a short-circuited Mo(110)/wurtzite Al0.67Sc0.33N(0001)/Mo(110) capacitor (8 cation planes thick, ordered alloy with zigzag chains of the rarer cation, bcc Mo strained to fit the film, abrupt single-domain model, with Al in place of all the outermost cations at its top interface, polarized toward the top interface, at the interface that the polarization points away from) was studied in r2SCAN+rVV10 (remark: not checked against measurements), where its Sc(film)–Mo(electrode) contacts per unit interface area equals 15.7 per nm², its smallest interatomic separation between film-side Sc and electrode-side Mo equals 2.75 angstrom and its mean contact distance d(Sc_film–Mo_electrode) equals 3.29 angstrom.